Simulation summary

## HfSiSe (hafnium silicon selenide) (P4/nmm, no. 129), Br on the Se site (BrSe), biaxial ε_∥ = -1% on (001), doping level 1/16
DFT (PBEsol) results
remark: doubtful
energy of substitution: 0.86 eV